First-principles data

1. ordered Sc0.625Al0.375N [P4mm, tetragonal], neutral vacancy on the aluminum sublattice (VAl) (site 2 of 2), 32-atom supercell, referenced to the pure elements: r2SCAN+D3(BJ) E_f 8.03 eV